DFT results

Compound  Symmetry  Method  Calculated bandgap energy [eV]
NiCoGeO4  P4_122, #91  HSE06  3.53